HSE gives the Sr$_{4}$PtZr$_{3}$O$_{12}$(001) surface in P$\bar{1}$ (outermost layer 2 O, subsurface 2 Zr, from the bulk band edges) an E$_{vac}$ − E$_{VBM}$ of 5.74 eV. r2SCAN+rVV10 predicts that the chromium antimony triselenide(001) surface in Pnma (outermost layer Se, subsurface Sb, from the bulk band edges) has an electron affinity (EA) of 4.35 eV. r²SCAN gives a neutral Zn vacancy defect ($\mathrm{Vac_{Zn}}$) in BaZn$_{2}$Si$_{2}$O$_{7}$ in Cmcm (at the Zn-rich extreme) a formation enthalpy of 7.25 eV. r2SCAN+rVV10 gives CuTiPS$_{5}$ in P$\bar{1}$ a layer-to-layer distance in the crystal of 6.53 Å and a closest interlayer contact distance of 3.47 Å. r2SCAN with HSE06 band edges predicts that Ir vacancy in IrSbP in P21/c (remark: further charges may be stable) has an unpaired electron count at charge 0 of 1 and an unpaired electron count at charge -2 of 1. r2SCAN with HSE06 band edges predicts that In vacancy in In3GaO6 in R-3 (in the growth that favours it most) has a defect formation energy at the valence band maximum (q = +1) of 4.21 eV, a defect formation energy at the valence band maximum (q = 0) of 5.56 eV, a defect formation energy at the valence band maximum (q = -2) of 9.23 eV and a defect formation energy at the valence band maximum (q = -3) of 11.32 eV. r2SCAN with HSE06 band edges gives a N vacancy defect ($\mathrm{Vac_{N}}$) in beta-NaFeO2-type magnesium silicon nitride (4a site (0.11, 0.16, 0.42), most favorable growth conditions for the defect) a formation energy with the Fermi level at midgap of 2.34 eV. r2SCAN with HSE06 band edges gives a Ti atom occupying a Ta lattice site ($\mathrm{Ti_{Ta}}$) in aluminum orthotantalate in C2/m an unpaired electron count at charge +2 of 1, an unpaired electron count at charge +1 of 0.00, an unpaired electron count at charge 0 of 1 and an unpaired electron count at charge -1 of 0.00. DD-RSH-CAM predicts that a Cl atom occupying an O lattice site ($\mathrm{Cl_{O}}$) in breyite (monocalcium silicate) in P$\bar{1}$ (Wyck. 2i, x/a = 0.41, y/b = 0.38, z/c = 0.41) has a (-/+) level relative to the valence band maximum of 6.39 eV and a (-/+) level's depth below the conduction band minimum of 2.48 eV. r2SCAN with HSE06 band edges gives a Mo vacancy defect ($\mathrm{Vac_{Mo}}$) in molybdic anhydride in Pna2$_{1}$ (remark: further charges may be stable) a zero-phonon transition energy for electron capture by the q = 0 defect of 1.54 eV, a relaxation energy for electron capture in charge state 0 of 1.21 eV, a mean phonon energy ħω for electron capture at q = 0 of 77 meV, a HR factor S, lower limit (e⁻ capture, charge state 0) of 15.7 and a classical barrier height E$_{b}$ for radiationless electron capture at defect charge 0 of 0.02 eV. r2SCAN+rVV10 predicts that the TlAgTe(101) surface in Pnma (outermost layer Tl, subsurface Tl and Te, from the bulk band edges) has an E$_{vac}$ − E$_{VBM}$ of 4.23 eV. r2SCAN with HSE06 band edges gives a Cu atom occupying a Zn lattice site ($\mathrm{Cu_{Zn}}$) in 8H-zinc monosulfide (2b site (1/3, 2/3, 0.12), under the growth conditions most favorable for the defect) a defect formation energy at the valence band maximum (q = +3) of 1.20 eV, a defect formation energy at the valence band maximum (q = +1) of 0.23 eV, a defect formation energy at the valence band maximum (q = 0) of 0.55 eV and a defect formation energy at the valence band maximum (q = -1) of 1.75 eV. r²SCAN predicts that a pair made of a Ge atom occupying a Ga lattice site and interstitial F ($\mathrm{Ge_{Ga}}$–$\mathrm{F_{i}}$) in gallium mononitride (remark: F_i can rearrange into a lower defect) has a binding energy E$_{b}$ (($\mathrm{Ge_{Ga}}$–$\mathrm{F_{i}}$)$^{2+}$ from $\mathrm{Ge_{Ga}}^{+}$ + $\mathrm{F_{i}}^{+}$, isolated defects minus complex) of -0.55 eV and a binding energy E$_{b}$ (($\mathrm{Ge_{Ga}}$–$\mathrm{F_{i}}$)$^{0}$ from $\mathrm{Ge_{Ga}}^{+}$ + $\mathrm{F_{i}}^{-}$, isolated defects minus complex) of 0.46 eV. r2SCAN+rVV10 predicts that ZrHTeBr in R3m has an E$_{exf}$ of 18.4 meV/Å^2, an energy cost per atom of exfoliating a layer of 54 meV per atom, a vacuum level difference between the two sides of the monolayer of 0.85 eV and a layer thickness between outermost atomic planes of 3.86 Å. r²SCAN gives the MgCoGe(001) surface in P4/nmm (outermost layer Mg, subsurface Ge) a surface relaxation Δz of the outer Mg atoms (relative to the slab center, outward positive) of -0.09 Å. r2SCAN with HSE06 band edges gives Lu vacancy in zircon-type LuVO4 in I41/amd (in the growth that favours it most) (remark: further charges may be stable) a defect formation energy at the valence band maximum (q = +3) of 4.70 eV, a defect formation energy at the valence band maximum (q = +2) of 4.78 eV, a defect formation energy at the valence band maximum (q = +1) of 5.36 eV, a defect formation energy at the valence band maximum (q = 0) of 6.95 eV, a defect formation energy at the valence band maximum (q = -1) of 7.99 eV and a defect formation energy at the valence band maximum (q = -2) of 9.76 eV. r2SCAN on a learned potential's paths predicts that Zn vacancy migration in ZnBeSe$_{2}$ in I$\bar{4}$2d (ion charge: 2, path: the easiest) has an E$_{m}$ of 0.98 eV. r²SCAN gives Ru and Sc on each other's sites in ScRuSi in P$\bar{6}$2m (charge: 0) a site-exchange energy for two neighboring atoms of 3.14 eV. r2SCAN+rVV10 with HSE06 band edges predicts that a Li atom occupying a Cd lattice site ($\mathrm{Li_{Cd}}$) in Cd$_{5}$SeS$_{4}$ in R3m (3a site (0, 0, 0.4), most favorable growth conditions for the defect) has a defect formation energy at the valence band maximum (q = +1) of 1.33 eV, a defect formation energy at the valence band maximum (q = 0) of 1.03 eV and a defect formation energy at the valence band maximum (q = -1) of 1.17 eV. r²SCAN predicts that the BaVO$_{2}$(SeO$_{3}$)F(100) surface in Pbca (outermost layer O (out of BaO), subsurface Se, O, 2 O, Ba (out of BaO), F, V, O, O, V, F and BaO, from the bulk band edges) has an electron affinity (EA) of 3.86 eV. r2SCAN with HSE06 band edges predicts that a F atom occupying a S lattice site ($\mathrm{F_{S}}$) in monoclinic Cu$_{2}$SiS$_{3}$ (4a site (0.38, 0.24, 0.62), most favorable growth conditions for the defect) has a defect formation energy at the valence band maximum (q = +1) of 0.52 eV and a defect formation energy at the valence band maximum (q = -1) of 3.13 eV. HSE predicts that the BaNi$_{2}$S$_{4}$(100) surface in P2$_{1}$/m (outermost layer Ba, subsurface 2 S, from the bulk band edges) has an E$_{vac}$ − E$_{VBM}$ of 4.63 eV. r²SCAN gives the (010) surface of DyMoB4 in Pbam (ending in B over B and Dy) (remark: 4f levels left out) a tensile surface stress τ averaged over in-plane directions of -0.5 N/m. HSE gives a pair made of a Cl atom occupying a C lattice site and a N atom occupying a C lattice site ($\mathrm{Cl_{C}}$–$\mathrm{N_{C}}$) in 4H-carborundum in P6$_{3}$mc (remark: Cl_C–N_C(+4) may not be converged) a binding energy E$_{b}$ (($\mathrm{Cl_{C}}$–$\mathrm{N_{C}}$)$^{4+}$ from $\mathrm{Cl_{C}}^{3+}$ + $\mathrm{N_{C}}^{+}$, isolated defects minus complex) of -1.25 eV.